{"compound": "gas-phase reaction BCl2(NHiPr) → BCl2(NH2) + propene", "method": "ωB97M-V//PBE0-D3(BJ)", "remark": "not checked against measurements", "ΔrH(298 K) [kJ mol⁻¹]": 74.8, "reaction Gibbs energy, ΔrG, at T = 298 K and p = 1 bar [kJ mol⁻¹]": 24, "reaction Gibbs energy, ΔrG, at T = 500 K and p = 1 bar [kJ mol⁻¹]": -13, "reaction Gibbs energy, ΔrG, at T = 700 K and p = 1 bar [kJ mol⁻¹]": -49}
{"compound": "gas-phase reaction Al(CH3CH(CH2)CH3)2(EtCp) → Al(CH3CH(CH2)CH3)(EtCp)(CH3) + CH3CHCH2", "method": "ωB97M(2)//PBE0-D3(BJ)", "remark": "not checked against measurements", "heat of reaction, ΔH, at 298 K [kJ mol⁻¹]": 83.7}
{"compound": "the gas-phase reaction CH3C(CH3)C(CH3)CH3 → CH3C(CH2)C(CH3)CH3 + H", "method": "RPBE//PBE0-D3(BJ)", "remark": "not checked against measurements", "heat of reaction, ΔH, at 298 K [kJ mol⁻¹]": 328.1}
{"compound": "gas-phase reaction Ru(cymene)(chd) → Ru(chd) + cymene", "system": "chd: 1,3-cyclohexadiene, cymene: p-cymene", "method": "ωB97M(2)//PBE0-D3(BJ)", "remark": "not checked against measurements; far from the other functionals", "heat of reaction, ΔH, at 298 K [kJ mol⁻¹]": 371.3}
{"compound": "gas-phase ligand-exchange reaction SiH2Cl2 + Al(CH3)3 → SiHCl2CH3 + AlH(CH3)2", "method": "ωB97M-V//ωB97X-D3(BJ)", "remark": "not checked against measurements", "reaction enthalpy ΔHr (298 K) [kJ mol⁻¹]": -16.0, "reaction free energy ΔG at 100 °C and 1 bar [kJ mol⁻¹]": -18.7, "reaction free energy ΔG at 200 °C and 1 bar [kJ mol⁻¹]": -19.8, "reaction free energy ΔG at 300 °C and 1 bar [kJ mol⁻¹]": -21.0, "reaction free energy ΔG at 400 °C and 1 bar [kJ mol⁻¹]": -22.3}
{"compound": "gas-phase reaction BCl3 + HI → BCl2I + HCl", "method": "ωB97M-V//ωB97X-D3(BJ)", "reaction enthalpy ΔHr (298 K) [kJ mol⁻¹]": 30.4, "reaction free energy ΔG at 100 °C and 1 bar [kJ mol⁻¹]": 26.8, "reaction free energy ΔG at 200 °C and 1 bar [kJ mol⁻¹]": 25.9, "reaction free energy ΔG at 300 °C and 1 bar [kJ mol⁻¹]": 24.9, "reaction free energy ΔG at 400 °C and 1 bar [kJ mol⁻¹]": 23.9}
{"compound": "gas-phase ligand-exchange reaction HfCl4 + Al(CH3)3 → Hf(CH3)Cl3 + Al(CH3)2Cl", "method": "r2SCAN-D4//ωB97X-D3(BJ)", "remark": "not checked against measurements", "reaction enthalpy ΔHr (298 K) [kJ mol⁻¹]": 12.3}
{"compound": "gas-phase reaction GaF3 + H2S → GaF2(SH) + HF", "method": "r2SCAN-D4//PBE0-D3(BJ)", "remark": "not checked against measurements", "ΔrH(298 K) [kJ mol⁻¹]": -22.9}
{"compound": "the gas-phase abstraction Ru(cymene)(chd) + H → Ru(cyclo[CH2CHCHCHCHCH])(cymene) + H2", "system": "chd: 1,3-cyclohexadiene, cymene: p-cymene", "method": "PBE0-D3(BJ)//ωB97X-D3(BJ)", "remark": "the same calculation in ωB97M-V missed its lab check on transition metals' reaction enthalpies", "reaction enthalpy ΔHr (298 K) [kJ mol⁻¹]": -66.9}
{"compound": "gas-phase reaction SiI4 + NH3 → SiI3(NH2) + HI", "method": "ωB97M-V//PBE0-D3(BJ)", "ΔrH(298 K) [kJ mol⁻¹]": 6.4, "reaction Gibbs energy, ΔrG, at T = 298 K and p = 1 bar [kJ mol⁻¹]": -1, "reaction Gibbs energy, ΔrG, at T = 500 K and p = 1 bar [kJ mol⁻¹]": -8, "reaction Gibbs energy, ΔrG, at T = 700 K and p = 1 bar [kJ mol⁻¹]": -16}
{"compound": "the gas-phase ligand exchange MoO2Br2 + SiH2Cl2 → MoH(O)2Br + SiHBrCl2", "method": "r2SCAN-D4//ωB97X-D3(BJ)", "remark": "not checked against measurements", "reaction enthalpy ΔHr (298 K) [kJ mol⁻¹]": 55.6}
{"compound": "gas-phase reaction NbBr5 + N2H4 → Nb(NH2NH)Br4 + HBr", "method": "r2SCAN-D4//ωB97X-D3(BJ)", "remark": "the same calculation in ωB97M-V missed its lab check on transition metals' reaction enthalpies", "reaction enthalpy ΔHr (298 K) [kJ mol⁻¹]": -36.3}